Crystal & Symmetry & Functional & Remark & Result \\
\hline
Ba2AgAs & R-3m & r²SCAN & - & volume 40.0 Å³/atom \\
Zn4S2SeTe & Amm2 & WC & - & volume 22.0 Å³/atom \\
trigonal Mo2C & P-3m1 & HSE06 & without LO-TO splitting & highest zone-center phonon frequency 633 cm-1 \\
tetragonal BaLaRuO4 & I4mm & HSE06 & - & net magnetic moment 0.14 μB/atom \\